DFT results

α-cristobalite SiO2(101) with 4.9 single silanols per nm², band of the bend of OH bonded to Si (mixed with the Si-O stretch of OH bonded to Si; 3 modes per cell) at the reacting site after the step Al-O-H* + HfCl4 → Al-O-HfCl3* + HCl (earlier: AlMe3 monomer binds at O-H and loses Me as CH4, then H2O replaces the grafted group's Me with OH, releasing CH4 (twice)), 1.6 nm² cell by rev-vdW-DF2 (remark: such values missed their lab check in r2SCAN+rVV10; the product may have lower forms) → intensity-weighted mean harmonic frequency 869 cm⁻¹